Task: estimate the r2SCAN+rVV10 result for the strontium tin selenide Sr$_{3}$SnSe$_{4}$ (P4/mmm, no. 123) (remark: has imaginary modes; without LO-TO splitting).
Answer: highest Γ-point phonon frequency 172 cm⁻¹